Computed values

SrCa2CoF8 in P2/m was studied in r2SCAN+U, where its G equals 31.6 GPa, its modulus of elasticity in tension equals 84.4 GPa, its Poisson ratio (ν) equals 0.34, its ρ equals 3.94 g/cc, its bulk modulus (K) equals 83.5 GPa and its A^U equals 2.1.